First-principles data

We ran HSE06 on a neutral calcium-on-lead antisite defect (CaPb) in Hf2PbCaO6 (Imm2) (40-atom simulation cell, with respect to the elemental phases) and found that its formation energy is -4.4 eV.
We ran PBEsol on a neutral S-on-As antisite in Sn4AsSeS2 (P2/m) (32-atom cell, from the pure elements) and found that its formation energy is -1.0 eV.
When a neutral K vacancy (next to 2 F and 4 H) in K4H3F (I4/mmm) (32-atom cell, from the pure elements) is calculated with SevenNet-l3i5+D3(BJ) (machine-learned potential), the formation energy is 2.2 eV.
We ran HSE06 on a neutral missing oxygen atom (VO) (site 3 of 8) in Zn4CdMg3O8 (P3m1) (48-atom simulation cell, with respect to the elemental phases) (remark: doubtful: it includes the strain energy of another functional's geometry) and found that its formation energy is 1.8 eV.
When a neutral tin-on-germanium antisite defect (SnGe) in ordered Sn0.5Ge0.5Se2 (P-42c) (24-atom simulation cell, with respect to the elemental phases) is calculated with r2SCAN+D3(BJ) (remark: doubtful: it includes the strain energy of another functional's geometry), the formation energy is -0.2 eV.
When a neutral N vacancy (site 4 of 6) in Cr3HfTi2N6 (P3m1) (48-atom cell, from the pure elements) is calculated with SevenNet-l3i5 (machine-learned potential), the formation energy is 1.3 eV.
When a neutral missing mercury atom (VHg) (site 1 of 3) in ordered Hg0.375Zn0.625S (Pm) (32-atom simulation cell, with respect to the elemental phases) is calculated with HSE06 (remark: doubtful: it includes the strain energy of another functional's geometry), the formation energy is 3.3 eV.
When a neutral missing palladium atom (VPd) (next to 3 Lu and 6 Sn) in SnPdLu (P31m) (27-atom simulation cell, with respect to the elemental phases) is calculated with SevenNet-0 (machine-learned potential) (remark: doubtful: it relaxed to a cell whose proportions differ from the given one's by over 8%), the formation energy is 1.6 eV.
When a neutral aluminum interstitial (Al_i) in AlAg12Mg3 (P4/mmm) (32-atom simulation cell, with respect to the elemental phases) is calculated with PBEsol (remark: doubtful), the formation energy is 2.3 eV.
When a neutral missing silicon atom (VSi) (site 6 of 6) in Si3GeSn2 (P3m1) (36-atom simulation cell, with respect to the elemental phases) is calculated with LDA (remark: doubtful: it includes the strain energy of another functional's geometry), the formation energy is 1.9 eV.
When a neutral missing indium atom (VIn) in Ga3InSe2S2 (P-3m1) (48-atom simulation cell, with respect to the elemental phases) is calculated with HSE06+D3(BJ) (remark: doubtful: it includes the strain energy of another functional's geometry), the formation energy is 3.4 eV.
We ran r2SCAN+rVV10 on a neutral interstitial oxygen atom (O_i) in ordered Hf0.2Zr0.8C (C2/m) (30-atom simulation cell, with respect to the elemental phases) and found that its formation energy is 0.4 eV.
We ran r2SCAN on a neutral interstitial hydrogen atom (H_i) in NaCsSe (P4/nmm) (24-atom simulation cell, with respect to the elemental phases) and found that its formation energy is 1.7 eV.
When a neutral missing tungsten atom (VW) (16-fold site) in Ni9W4 (R-3m) (52-atom cell, Ni-rich growth conditions) is calculated with r2SCAN+rVV10, the formation energy is 3.5 eV.
We ran optB88-vdW on a neutral Ca vacancy (11-fold site) in Ca6NiAs2 (P-62m) (27-atom cell, from the pure elements) (remark: doubtful: it includes the strain energy of another functional's geometry) and found that its formation energy is 1.3 eV.
We ran PBEsol on a neutral interstitial hydrogen atom (H_i) in AlMo4Nb5 (P4/mmm) (40-atom simulation cell, with respect to the elemental phases) and found that its formation energy is -0.2 eV.
When a neutral Mg vacancy in MgYAu4Al2 (R-3m) (32-atom cell, from the pure elements) is calculated with HSE06 (remark: doubtful: it includes the strain energy of another functional's geometry), the formation energy is 1.0 eV.
When a neutral missing niobium atom (VNb) (site 2 of 2) in Nb3Ti4N7 (C2/m) (42-atom simulation cell, with respect to the elemental phases) is calculated with r2SCAN, the formation energy is 1.1 eV.
When a neutral missing niobium atom (Va_Nb) (next to 12 Nb and 2 V) in VNb7 (I4/mmm) (32-atom cell, V-rich growth conditions) is calculated with PBEsol, the formation energy is 3.0 eV.
We ran r2SCAN on a neutral missing aluminum atom (VAl) in AlMgCa (C2/m) (36-atom simulation cell, with respect to the elemental phases) and found that its formation energy is 1.2 eV.
We ran BEEF-vdW on a neutral missing tungsten atom (Va_W) (site 3 of 3) in W3V2CN4 (P3m1) (40-atom simulation cell, with respect to the elemental phases) (remark: doubtful: it includes the strain energy of another functional's geometry) and found that its formation energy is -1.9 eV.
We ran PBEsol on a neutral Sn vacancy (site 1 of 3) in In2Sn3S7 (P21/m) (48-atom cell, from the pure elements) and found that its formation energy is 1.7 eV.
When a neutral P vacancy (site 3 of 5) in InAl5P5Sb (Cm) (36-atom cell, from the pure elements) is calculated with r2SCAN, the formation energy is 4.5 eV.
We ran r2SCAN on a neutral missing gallium atom (VGa) (5-fold site) in Ga3Zn8Sr3 (P-1) (28-atom simulation cell, with respect to the elemental phases) and found that its formation energy is 1.1 eV.
We ran PBEsol on a neutral missing copper atom (VCu) (next to 2 Ag, 8 Cu and 2 Ir) in Cu6AgIr (P4/mmm) (32-atom simulation cell, with respect to the elemental phases) and found that its formation energy is 1.4 eV.
When a neutral Ga vacancy (site 2 of 4) in In2Ga6P7As (Cm) (32-atom cell, from the pure elements) is calculated with r2SCAN, the formation energy is 4.1 eV.
When a neutral Ir interstitial in Mg3Y3IrPt2 (P31m) (27-atom cell, from the pure elements) is calculated with mBEEF (remark: doubtful: it includes the strain energy of another functional's geometry), the formation energy is 1.7 eV.
When a neutral O interstitial in Ta2Rh3 (Fdd2) (30-atom cell, Rh-rich) is calculated with r2SCAN, the formation energy is -1.7 eV.
We ran r2SCAN on a neutral F interstitial in In8PAs6Sb (Pmm2) (32-atom cell, from the pure elements) and found that its formation energy is -2.3 eV.
When a neutral missing sulfur atom (VS) (next to 6 Ba) in SnBa3S4 (Pmm2) (32-atom simulation cell, with respect to the elemental phases) is calculated with PBEsol, the formation energy is 4.3 eV.
When a neutral zinc-on-mercury antisite defect (ZnHg) (site 3 of 3) in ZnHg6CdS8 (P-42m) (32-atom simulation cell, with respect to the elemental phases) is calculated with LDA (remark: doubtful: it includes the strain energy of another functional's geometry), the formation energy is -0.9 eV.
We ran MACE-MPA-0 (machine-learned potential) on a neutral missing copper atom (VCu) in CuZr4C2N (R-3m) (32-atom simulation cell, with respect to the elemental phases) and found that its formation energy is 0.6 eV.